Calculated properties

At the DFT (r2SCAN) level, Se solute at the Σ9(221)[1-10] STGB in fcc Cu (most energetically favourable site, 1 impurity atom per 0.77 nm²) shows a minimum Se-Cu distance from the solute of 2.42 Å, a Q_Bader(Se solute) of -0.58 e and a volume of the Voronoi polyhedron around the Se solute of 12.8 Å^3.